DFT results

InAs; PBEsol; Vickers hardness HV from an empirical formula: 4.007 GPa; polycrystalline longitudinal sound velocity: 4.039 km/s; polycrystalline transverse sound velocity: 2.182 km/s; ΘD (elastic): 238.0 K [observed: Knoop hardness = 381 kgf/mm² (300 K), longitudinal speed of sound = 4.2 km/s, transverse speed of sound = 2.35 km/s, Debye temperature = 249 K (bulk value)]